Calculated properties

RbPSeS$_2$ [Immm]; r2SCAN+rVV10; u$_{rms}$(Se) along a at 298 K 0.186 Å; rms vibrational amplitude of Se in the b direction at 298 K 0.146 Å; √⟨u_c²⟩ of Se at 298 K 0.140 Å; u$_{rms}$(S) along a at 298 K 0.157 Å; rms vibrational amplitude of S in the b direction at 298 K 0.192 Å; √⟨u_c²⟩ of S at 298 K 0.166 Å
calcium lanthanum selenide (CaLa$_2$Se$_4$) [I$\bar{4}$2d]; r2SCAN and r2SCAN+rVV10; maximum polar LO phonon wavenumber 230 cm^-1